Computed values

crystal	case	method	remark	result
InAs1−xSbx (x = 0.375)/GaAs1−xSbx (x = 0.8125) heterojunction, (110) orientation, at the in-plane lattice constant of GaSb	-	HSE06+SOC	-	electron barrier from the first layer into the second 0.355 eV; hole barrier from the first layer into the second -0.119 eV; theoretical first layer's gap 0.076 eV; theoretical second layer's gap 0.312 eV
AlGaAs2(110) contacted by HfRh3	-	r2SCAN with HSE06 band edges	this method failed its lab check	electron barrier 0.83 eV; hole barrier 0.91 eV
P42/nmc HfO2(001) covered by P43212 ZnP2(001)	-	r2SCAN+rVV10 with HSE06 band edges	-	valence offset (film less substrate) 3.23 eV; conduction offset (film less substrate) -0.95 eV
P21/m ZrS3(001) grown on P-4m2 CdZnTe2(112) [zincblende (110)]	-	r2SCAN+rVV10	-	work of separation 0.22 J/m²; shortest distance across 3.65 Å; interface dipole -0.04 eV
Pm-3m AuZn(110) grown on I4mm BaSrTi2O6(100) [perovskite (110)]	-	r2SCAN+rVV10	this method failed a lab check: work of separation	work of separation 1.24 J/m²
CaHfO3/PbTiO3 on SrTiO3(001)	-	a dielectric-dependent hybrid+SOC	-	hole barrier from the first layer into the second -1.426 eV; theoretical first layer's gap 6.712 eV; theoretical second layer's gap 2.410 eV
Fm-3m GdSb(100) on Fm-3m MgSe(100)	-	r2SCAN+rVV10 with HSE06 band edges	this method failed a lab check: a barrier's change between two metals on one substrate; 4f levels left out	electron barrier 0.90 eV; hole barrier 1.64 eV
P4/mbm Nb3Si2(110) on F-43m GaP(110)	-	r2SCAN+rVV10 with HSE06 band edges	this method failed a lab check: a barrier's change between two metals on one substrate	electron barrier 1.22 eV; hole barrier 0.99 eV
P2/c InTaO4(11-1) covered by P2/c MgWO4(11-1)	-	r2SCAN+rVV10 with HSE06 band edges	-	valence offset (film less substrate) -0.28 eV; conduction offset (film less substrate) -0.82 eV
Ga in place of Ge at the interface of NiGe(101) on Ge(111)	1.79×10¹⁴ per cm²	HSE06 hybrid DFT	a coarse k-mesh; an idealized interface; the same calculation in r2SCAN failed its lab check	shift of the electron barrier (doped less clean) 0.13 eV
CuAlP2Se6 bilayer	-	r2SCAN+rVV10	this method failed a lab check: work of separation	work of separation 0.283 J/m²
Imm2 Cu2SnTe3(010) grown on P63/m Nb3S4(10-10)	-	r2SCAN+rVV10	-	work of separation 1.05 J/m²; shortest distance across 2.74 Å; contact potential 0.58 eV